At the HSE06 level, BiRhMg$_4$ (C2/c) shows a calculated VBM–CBM gap of 0.0 eV.
At the r2SCAN level, BaZnSbF (P4/nmm) shows a calculated VBM–CBM gap of 0.0 eV.
According to HSE06, Mo$_2$WTe$_2$Se$_4$ (P3m1) has a calculated VBM–CBM gap of 0.9 eV.
According to HSE06, CsInH$_2$P$_2$O$_8$ (P2$_1$/c) has a calculated VBM–CBM gap of 6.2 eV.
According to HSE06, NiZrTeO6 (P-31c) has a calculated VBM–CBM gap of 4.3 eV.
At the HSE06 level, PdS$_2$Cl$_6$ (P$\bar{1}$) shows a calculated VBM–CBM gap of 2.8 eV.
According to r2SCAN, Bi$_3$O$_{14}$P$_3$ (C2) has a calculated VBM–CBM gap of 3.0 eV.
At the r2SCAN level, WEu$_3$O$_6$Cl$_3$ (P6$_3$/m) shows a calculated VBM–CBM gap of 0.5 eV.
At the r2SCAN level, PdAgAu2 (P4/mmm) shows a calculated VBM–CBM gap of 0.0 eV.
According to HSE06, PbZnS$_2$O$_8$ (R$\bar{3}$) has a calculated VBM–CBM gap of 6.1 eV.
According to HSE06, PdH2Br6 (C2/c) has a calculated VBM–CBM gap of 1.7 eV.
At the HSE06 level, NiMgLa$_2$O$_6$ (C2/m) shows a calculated VBM–CBM gap of 2.7 eV.